Computed values

Crystal & Space group & System & Method & Remark & Result \\
\hline
GeSi2O6 & C222 & +1% uniaxial strain along [100], other dimensions held & GLLB-SC & - & electron band mass 0.59 m₀ \\
AlGa$_{2}$SbAs$_{2}$ & I$\bar{4}$m2 & - & PBE+D4 & - & directionally averaged hole effective mass (harmonic mean) 0.076 m₀ \\
Al$_{2}$Ru & I4/mmm & at 15 GPa & PBEsol & - & V/N 12.8 Å³ per atom \\
GaAgSeTe & P3m1 & - & PBE+D3(BJ) & - & V/N 27.9 Å³ per atom \\
Pd$_{3}$Cu$_{2}$Au$_{4}$Sb$_{3}$ & P3m1 & - & LDA & - & computed band-gap energy 0.00 eV \\
Ga$_{3}$PAs$_{2}$ & Cm & Cm order with 50% unlike pairs & PBE+D3(BJ) & doubtful: it includes the strain energy of another functional's geometry & energy difference ΔE with respect to the Cm arrangement having 44% dissimilar-atom pairs -1.690 meV atom⁻¹ \\
Cu2As2O7 & C2 & - & PBE & not the ground state & net magnetic moment μ 0.16 μ_B/atom \\
SnZnPAs & P3m1 & - & PBEsol & - & computed band-gap energy 0.00 eV \\
Ni$_{5}$PdCoFe$_{7}$ & P4mm & - & MACE-MPA-0 (machine-learned potential) & without LO-TO splitting & highest-frequency Γ mode without LO–TO splitting 243 cm⁻¹ \\
MnSiO$_{3}$ & R$\bar{3}$ & on the lattice of MnGeO3 & r2SCAN & - & net magnetic moment μ 0.00 μ_B/atom \\
YRu3Si2 & P6/mmm & -1% biaxial strain in the (11-20) plane & LDA & - & computed band-gap energy 0.00 eV \\
ZrOS & P$\bar{4}$m2 & - & PBEsol & - & ΔE$_{f}$ -2.09 eV atom⁻¹ \\